{"compound": "Ni1 Pt2 Zn1", "space_group": "I4/mmm", "system": "(100) facet, 3.9 Å film", "method": "r²SCAN", "workfunction [eV]": 5.08}
{"compound": "Ge2 La1 Li1", "space_group": "Pnma", "method": "AM05", "density of states within about 0.4 eV of the Fermi energy [states/eV per atom]": 0.295}
{"compound": "S1 Y1", "system": "(001)-oriented film, about 11 Å thick", "method": "PBEsol+SOC", "density of states within about 0.2 eV of the Fermi energy [states/eV per atom]": 0.512}
{"compound": "scheelite-type LuVO4", "space_group": "I41/a", "system": "Ta substituting for V, 1 in 4", "method": "TASK", "computed largest gap near E_F [eV]": 3.363, "computed E_gap (HOMO-LUMO) [eV]": 3.363, "experiment": "undoped LuVO4 (I41/amd): band gap 3.8 eV (single crystal)"}
{"compound": "Ir3Sn4", "system": "(10-11) film, about 7 Å thick", "method": "r²SCAN", "workfunction [eV]": 4.40}
{"compound": "Ga7BAs4Sb4", "space_group": "Amm2", "system": "Fe substituting for Ga (site 3 of 5), 1 in 14", "method": "r²SCAN", "energy of substitution [eV]": 1.57}
{"compound": "Bi2 F8 Fe1", "space_group": "C2/m", "system": "(010) facet, 3.7 Å film", "method": "HISS", "max. atomic spin moment m_s [μ_B]": 3.567}
{"compound": "I2 Mg2 Se1", "system": "neutral V_Mg defect in a sheet, 35-atom cell", "method": "r²SCAN", "z_max − z_min of the atomic positions [angstrom]": 6.570, "average displacement of first-nearest-neighbor atoms away from the defect site [angstrom]": 0.073, "largest host-atom relaxation distance [angstrom]": 0.149}